trigermanium tetranitride (#159), P = 16 GPa
functional: DFT (PBEsol)
relative change in volume ΔV/V0: -7.911 %

AgAuBr2 (#156), P = 0.5 GPa
functional: PBE+D3(BJ)
relative change in volume ΔV/V0: -2.111 %